AgGaTe2 (I-42d), +0.5% biaxial strain in the (001) plane / DFT (r2SCAN) / conduction-band effective mass 0.08 m0
barium aluminum oxide (BaAl4O7) (C2/c, no. 15), +1.2% uniaxial deformation along [001] / DFT (PBEsol) / conduction-band effective mass 0.41 m0
TiPbAs2O8 (C2/m, no. 12) / WC (remark: doubtful) / conduction-band effective mass 1.16 m0
barium yttrium molybdenum oxide (Ba3Y2MoO9) (P-3m1, no. 164) / DFT (r2SCAN) (remark: doubtful) / conduction-band effective mass 1.07 m0